Computed values

| Crystal | Space group | Case | Functional | Remark | Result |
|---|---|---|---|---|---|
| H-covered GaN(000-1) | - | reaction SiH4(g) + H* → SiH3* + H2(g) (exchange with a surface group; the molecule's H atom bonds to the surface group's H atom, and the rest of the molecule stays on the surface) at a surface N atom, H on three top atoms in four, 1.05 nm² cell | ωB97M-V//r2SCAN+rVV10 | not checked against measurements | activation barrier (from the adsorbed state) 0.96 eV; transition-state energy (relative to the separated reactants) 0.49 eV; reverse barrier (from the adsorbed products) 0.92 eV; overall barrier (largest rise from any state to a later one, desorption included) 0.96 eV |
| gaseous GeMe3Et | - | name: ethyltrimethylgermane | PBE0-D3(BJ)//ωB97X-D3(BJ) | not checked against measurements | vertical ionization energy 9.39 eV; adiabatic ionization energy 8.36 eV |
| monoclinic HfO2 | P21/c | Sn on Hf's site next to a vacancy of O, on the O site with 3 Hf neighbours at a mean 2.08 Å, net spin 1 μB at charge +1 and 0 μB at charge 0 | HISS | one charge is never the lowest (negative U); the host also self-traps holes; such values missed their lab check | vertical emission energy if radiative (hole capture at charge 0) 1.90 eV; vertical photoionization energy (hole release from charge +1) 4.88 eV |
| gaseous Sn(allyl) | - | name: (allyl)tin | ωB97X-D3(BJ) | - | zero-point energy 1.887 eV |
| reaction Ru(Me-amd)2(CO)2* + O* → Ru(CH3NC(CH3)NCH2)(Me-amd)(CO)2* + OH* on Ru(10-15) | - | Me-amd: N,N'-dimethylacetamidinate | RPBE//rev-vdW-DF2 | this method puts whole depositions too far uphill | reaction energy (each species adsorbed separately) 0.18 eV |
| polar orthorhombic (Pca21) ZrO2 with Gd on 6.25% of the cation sites and compensating vacancies on 1.56% of the O sites | - | (111) film at -1% biaxial strain, one quasi-random Zr30Gd2O63 cell | LDA | not checked against measurements; the polar phase is strongly distorted | mean static permittivity (at fixed strain) 38.8; static permittivity normal to the film (at fixed strain) 34.8; mean optical permittivity 5.42; static permittivity along the long axis a (at fixed strain) 21.8; static permittivity along b (at fixed strain) 31.1; static permittivity along the polar axis c (at fixed strain) 63.5 |
| bromine–rubidium neutral-atom pair in isolation | - | lowest electronic state found, head-on collision, vs. center-of-mass energy | scalar-relativistic PBE0 | not checked against measurements | distance of closest approach (at 1 eV) 2.073 Å; distance of closest approach (at 3 eV) 1.980 Å; distance of closest approach (at 10 eV) 1.774 Å; distance of closest approach (at 30 eV) 1.485 Å; distance of closest approach (at 100 eV) 1.149 Å; distance of closest approach (at 300 eV) 0.868 Å |
| the gas-phase reaction AuMe(thf) → AuMe + THF | - | thf: tetrahydrofuran | PBE0-D3(BJ) | this method missed its lab check | bond dissociation enthalpy at 298 K 79.8 kJ/mol; reaction entropy at 298 K and 1 bar 146 J/(mol K) |
| amorphous Ga-Zn-O with Ga:Zn = 5:1 | - | Ga atom (neighbours O at 1.84, 1.86, 1.88 and 1.88 Å; nearest metal Ga at 3.08 Å; 4.24 Å from the defect) at an O vacancy (charge +1; the missing O was bonded to 3 Ga and 1 Zn; nearest metals Ga at 1.7 Å, Ga at 2.1 Å, Ga at 2.1 Å, Zn at 2.7 Å and Ga at 3.5 Å) | HSE06 on r2SCAN geometries | not checked against measurements; a learned potential made the glass; this method's Ga and In couplings were 30 to 70% too small in two measured radicals; the isotropic part lacks core polarization; this form is never the stable one in HSE06 | isotropic ⁶⁹Ga hyperfine coupling 63.9 MHz; principal ⁶⁹Ga hyperfine value (smallest in size) 60.9 MHz; principal ⁶⁹Ga hyperfine value (middle in size) 61.1 MHz; principal ⁶⁹Ga hyperfine value (largest in size) 69.6 MHz |
| surface-bound Sc(N(CH3)2) on the aluminum/scandium-terminated (111) facet of Al3Sc | - | - | rev-vdW-DF2 | this method missed its lab check | formation energy (against Sc(s), CH4(g), NH3(g) and H2(g)) 0.62 eV |
| zincblende gallium phosphide | - | complex formed by substitutional Al on the Ga site and a Ga vacancy, in the lowest-lying minimum on its diffusion path | HSE06 | a rival form or path lies close; not checked against measurements | relaxation volume (charge -3, Fermi level at the valence band top) -11.5 Å³; relaxation volume (charge -3, Fermi level at the conduction band bottom) -1.9 Å³ |
| antipolar orthorhombic (Pbca) HfO2 doped with 6.25 cat.% Yb, charge-compensated by oxygen vacancies on 1.56% of the O sites | - | 0 GPa, Hf30Yb2O63 quasirandom supercell, single configuration | LDA | not checked against measurements | shortest edge of the pseudocubic cell 4.961 Å; middle edge of the pseudocubic cell 5.026 Å; longest edge of the pseudocubic cell 5.185 Å |
| Si(111), with one H on each top Si atom, then modified (added H: 5.2 per nm²) | - | recoil ejection of SiH3 from the surface, 3.931 eV center-of-mass recoil of SiH3 along the outward normal, with its Si atom 0.55 Å below the highest atom and 1 Si-Si bond to the substrate, cell area 1.15 nm², T = 0 K, one trajectory | r2SCAN molecular dynamics | - | kinetic energy of the SiH3 along the normal (at 10.56 fs) 3.25 eV; kinetic energy of the SiH3 along the normal (at 23.3 fs) 2.19 eV; kinetic energy of the SiH3 along the normal (at 38.7 fs) 1.31 eV; kinetic energy of the SiH3 along the normal (at 58.5 fs) 0.69 eV; kinetic energy of the SiH3 along the normal (at 87.1 fs) 0.37 eV |
| CH2CH* dissociation to CH2* + CH* on Si-terminated WSi2(112) (tetragonal phase) | - | - | r2SCAN+rVV10//rev-vdW-DF2 | the same calculation in rev-vdW-DF2 missed its lab check; the surface itself rearranges | activation barrier from the adsorbed reactant 0.79 eV |
| am-InGaZnO4 | - | O atom (bonded to 1 In and 2 Ga; to 1 In and 3 Ga without the defect; 2.16 Å from the defect) at an O vacancy holding two H (charge +2; as one H on metal and a hydroxyl; the missing O was bonded to 2 Ga and 1 Zn; nearest metals Ga at 2.0 Å, Zn at 2.1 Å, Ga at 2.5 Å, Ga at 3.1 Å and In at 3.4 Å) | LAK on r2SCAN geometries | such values missed their lab check; a learned potential made the glass | quadrupole coupling C_Q of ¹⁷O -3.13 MHz |
| the gas-phase dissociative electron attachment e⁻ + BMe2Br → BMeBr⁻ + CH3 | - | - | CCSD(T)//ωB97X-D3(BJ) | not checked against measurements | thermochemical threshold energy at 0 K 3.54 eV |
| amorphous In-Zn-O with In:Zn = 1:5 | - | O atom (neighbours In at 2.18 Å (which has 6 O), Zn at 2.18 Å (4 O), Zn at 2.20 Å (5 O), In at 2.31 Å (5 O), In at 2.34 Å (6 O); H at 2.30 Å; 2.3 Å from the defect) at interstitial H (charge 0; as H on metal; nearest metals Zn at 1.7 Å, Zn at 2.2 Å, Zn at 2.6 Å, In at 2.6 Å and Zn at 2.6 Å) | r²SCAN | a learned potential made the glass; this form is never the stable one in HSE06 | net s spin on the atom (in its PAW sphere) 0.006 electrons; net p spin on the atom (in its PAW sphere) 0.117 electrons |
| the gas-phase dissociative ionization e⁻ + GaH3(C2H4) → GaH3 + C2H4⁺ + 2 e⁻ | - | - | B2GP-PLYP-D3(BJ)//ωB97X-D3(BJ) | not checked against measurements | thermochemical threshold energy at 0 K 10.63 eV |
| bare Cu(111) | - | C atom (bonded to 2 H and 2 C) of intact adsorbed EtCOOH, coverage 1.14 per nm² | r2SCAN ΔSCF on r2SCAN+rVV10 geometries | its lab check passed, but had no case like this; the hole is probably overscreened in this small cell; a charge-transfer final state, so the main line may lie higher | core-level C 1s binding energy (from the Fermi level, calibrated to one measured line) 286.24 eV |
| gas-phase reaction [InH2Cl]2 → 2 InH2Cl | - | - | a collision-limit estimate on PBE0-D3(BJ) | not checked against measurements | log10 of an upper bound on the high-pressure rate constant in s⁻¹ (200 °C) 3.8; log10 of an upper bound on the high-pressure rate constant in s⁻¹ (300 °C) 6.3; log10 of an upper bound on the high-pressure rate constant in s⁻¹ (400 °C) 8.0 |
| amorphous In-Ga-Zn oxide (In:Ga:Zn = 1:2:1) | - | Ga atom (bonded to 5 O; 2.60 Å from the defect) at interstitial H (charge -1; as a hydroxyl; nearest metals In at 2.6 Å, Ga at 2.6 Å, In at 2.6 Å, Ga at 2.9 Å and Ga at 3.3 Å) | LAK on r2SCAN geometries | such values missed their lab check; a learned potential made the glass; metals trap two of the electrons, and in HSE06 such forms are almost never as stable as charge +1; includes a lasting rearrangement of the glass | quadrupole coupling C_Q of ⁷¹Ga -12.1 MHz |
| amorphous Ga-Zn-O with Ga:Zn = 1:2 | - | O atom (bonded to 1 Ga and 2 Zn; 1.70 Å from the defect) at interstitial H (charge +1; as a hydroxyl; nearest metals Ga at 2.4 Å, Zn at 2.5 Å, Zn at 2.5 Å, Zn at 2.6 Å and Zn at 2.8 Å) | HSE06 on r2SCAN geometries | such values missed their lab check; a learned potential made the glass; includes a lasting rearrangement of the glass | quadrupole coupling C_Q of ¹⁷O 3.93 MHz |
| Ge–H bond oxidation in Ge(GeH3)F2-H (germanium cluster model) by aqueous H2O2 | - | with 3 extra water molecules treated explicitly, 1 mol L⁻¹ etchant, oxidation via a multistep mechanism | PBE0-D3(BJ)/SMD//B3LYP-D4 | this method missed its lab check | Gibbs energy of the reactant complex relative to the separated reactants (25 °C) 26.1 kJ/mol; Gibbs energy of the intermediate relative to the separated reactants (adduct, 25 °C) 43.9 kJ/mol; Gibbs energy of the second transition state relative to the separated reactants (H-O forms, Ge-H breaks and O-O breaks, 25 °C) 118.5 kJ/mol; Gibbs energy of the product complex relative to the separated reactants (25 °C) -364.8 kJ/mol |
| interstitial water molecule (undissociated or as an OH pair) in a-In2O3 | - | at a site beside a void where it rests at charge 0 as two hydroxyls, with O bonded to In at 2.19 Å, In at 2.20 Å, In at 2.62 Å, and O bonded to In at 2.21 Å, In at 2.23 Å | HSE06 | a learned potential made the glass; not checked against measurements, and a related check on crystals missed; one site in one model | energy as two hydroxyls less that as the whole molecule -0.35 eV |